Simulation summary

crystal; symmetry; case; method; remark; result
parallel bilayer of boron phosphide on MoS2 in AbA Ca stacking; -; site order bottom to top, uppercase = anion, coherently strained layers; rev-vdW-DF2; "not checked against measurements; sensitive to the choice of valence shells"; "energy relative to AbA Bc stacking 40.35 meV per unit cell; distance from the top atomic plane of the lower layer to the bottom atomic plane of the upper layer 3.525 Å"
*HCOOH → *COOH + *H over Ru(10-11); -; -; RPBE//rev-vdW-DF2; -; "activation energy from the adsorbed reactant 0.04 eV; TS energy vs. gas-phase reactant 0.03 eV"
Ta; Im-3m, no. 229; (112) coherent twin boundary, after a lateral shift from the ideal structure, 2% in-plane biaxial compressive strain; r2SCAN; rough; excess volume per unit fault area, ΔV/A 0.05 Å
am-InGaZnO4; -; "O atom (of a hydroxyl; neighbours Zn at 2.10 Å (which has 5 O), In at 2.12 Å (6 O), In at 2.25 Å (6 O); H at 0.975 Å; 0.98 Å from the defect) at interstitial H (charge -1; as a hydroxyl; nearest metals Zn at 2.1 Å, Ga at 2.4 Å, In at 2.5 Å, Zn at 2.6 Å and Zn at 2.7 Å)"; r2SCAN; "such values missed their lab check; a learned potential made the glass; metals trap two of the electrons, and in HSE06 such forms are almost never as stable as charge +1; includes a lasting rearrangement of the glass"; "¹⁷O NMR quadrupolar coupling parameter C_Q -5.52 MHz; EFG tensor asymmetry 0.67"
4H-SiC (P63mc) with In on 6.25% of the C sites (3.0×10²¹ cm⁻³); -; periodic array of neutral dopants, site beside 4 Si (hexagonal), at the undoped r2SCAN lattice, site symmetry 3m, no spin-orbit coupling; HSE06 on r2SCAN geometries; "not checked against measurements; another form is close in energy, and other methods may prefer it"; "calculated mean energy of the third-lowest majority-spin impurity band in the gap (above the valence band edge) 2.66 eV; calculated bottom of the third-lowest majority-spin impurity band in the gap (above the valence band edge) 2.30 eV; calculated top of the third-lowest majority-spin impurity band in the gap (above the valence band edge) 3.63 eV; filling of the third-lowest majority-spin impurity band in the gap 78 %; share on In of the third-lowest majority-spin impurity band in the gap 31 %; share on In's neighbors of the third-lowest majority-spin impurity band in the gap 26 %"
Si; -; Ge(Si)–Si(i) center, charge -1, spin 1/2, about Cs symmetry, nucleus: Si with 4 Si at 2.35 to 2.47 Å and 1 Ge at 2.53 Å, 2.53 Å from the atom with the most spin, mean of 2 alike; HSE06; "probably depends on the cell's size; sensitive to the k-mesh"; "net unpaired spin inside the atomic Voronoi polyhedron 0.019 electrons; Ns↑ − Ns↓ in the atom's PAW sphere -0.002 electrons; integrated p spin density inside the atomic PAW sphere -0.007 electrons; d-projected spin magnetization within the atom's PAW sphere 0.008 electrons"
GaAs; P6_3mc, no. 186; 1/3[-1-123](11-22) slip, glide plane in the 1.28 Å interlayer gap; LDA on r2SCAN geometries; not checked against measurements; γus (normal and lateral relaxation) 1698 mJ/m²
gaseous BCl(OtBu); -; name: (tert-butoxo)chloroboron; binary-encounter-Bethe (BEB) theory on Hartree-Fock orbitals with an ωB97M-V threshold; not checked against measurements; "total electron impact ionisation cross-section at 50 eV 14.9 Å²; total electron impact ionisation cross-section at 70 eV 16.1 Å²; total electron impact ionisation cross-section at 100 eV 15.8 Å²; total electron impact ionisation cross-section at 200 eV 12.7 Å²; total electron impact ionisation cross-section at 500 eV 7.48 Å²; total electron impact ionisation cross-section at 1000 eV 4.55 Å²"
amorphous SiO2 with 4.1 OH per nm²; -; "reaction O-[C4H12NSi]* + Ru(dmpd)2 → O-Ru(dmpd)* + [C4H12NSi]dmpd (Ru(dmpd)2 = bis(2,4-dimethylpentadienyl)ruthenium) at a full inhibitor layer of bis(dimethylamino)dimethylsilane (bound by SiMe2(NMe2)2 + H* → SiC4H12N* + C2H7N; 2.1 per nm²), less one molecule per cell,, 1.45 nm² cell"; HSE06-D3(BJ)//r2SCAN+rVV10; "not checked against measurements; from a constrained structure, not a true saddle; one patch of a glass that a learned potential made; the reference layer relaxed to a lower form; the slab has a lower form"; "transition-state level, with the zero of energy at the separated reactants 4.03 eV; surface reaction barrier starting from the adsorbed state 4.89 eV"
Si0.5Ge0.5(100)-(2×1) with one H per dimer atom; -; etch step (*Ge)2(*SiH)GeH + HCl(g) → (*Ge)(*SiH)GeHCl + *GeH (HCl breaking the Ge-Ge back bond), 1.22 nm² slab cell; r2SCAN+rVV10; "not checked against measurements; one random arrangement of the alloy"; "energy of adsorption before the reaction step (negative if bound) -0.20 eV; ΔE_rxn (separated reactants → product) 0.09 eV"
gas-phase dissociative electron attachment e⁻ + HfCp(OMe)2 → HfCp(OMe) + OCH3⁻; -; -; B2GP-PLYP-D3(BJ)//ωB97X-D3(BJ); not checked against measurements; 0 K thermochemical threshold energy 3.64 eV
the gas-phase dissociative electron attachment e⁻ + GaO2 → GaO + O⁻; -; -; ωB97M-V//ωB97X-D3(BJ); not checked against measurements; 0 K thermochemical threshold energy 1.47 eV
Σ75 (7-51)[11-2] symmetric tilt grain boundary in bcc Mo; -; -; r2SCAN; -; radius of the largest interstitial hole, to the nearest nucleus 2.11 Å
TiSi; Pnma; H migration by the interstitial mechanism, at the highest saddle for diffusion in three dimensions, H next to 1 Si and 2 Ti; r2SCAN; -; "q_Bader(H) -0.72 e; hydrogen atomic volume V from Bader partitioning 4.8 Å³"
gaseous InMe(O2CH); -; name: (formato)(methyl)indium; B2GP-PLYP-D3(BJ)//ωB97X-D3(BJ); not checked against measurements; "vertical IE 7.80 eV; adiabatic ionisation potential (AIP) 6.75 eV; electron affinity (vertical) 1.40 eV; AEA 1.92 eV; E(neutral) − E(anion) at the anion's equilibrium geometry 2.33 eV"
the aqueous cleavage of the Ge-Si bond of GeH2(SiH3)-SiH3 (a cluster model of SiGe) by water (helped by ethylenediamine); -; 3 further explicit waters, etchant at 1 mol/L, direct path with no adduct; PBE0-D3(BJ)/SMD//B3LYP-D4; "this method missed its lab check; the change with temperature is unreliable; rough, as its top isn't a saddle; ωB97M-V's barriers for Ge and SiGe are far above those from measured etch rates"; log10 of the per-bond transition state theory rate in s⁻¹ at 80 °C in 1 M etchant -9.5